We ran r²SCAN on an O vacancy holding one H in amorphous In-Si oxide (In:Si = 5:1) (remark: a learned potential made the glass; not checked against measurements) and found that its σ(ΔE) over sites per H for vacancy filling from H2(g), q_empty = 0, q_filled = +1, EF = E_CBM is 0.52 eV and its σ(ΔE) over sites per H for vacancy filling from H2(g), q_empty = +2, q_filled = +1, EF = E_CBM is 0.60 eV.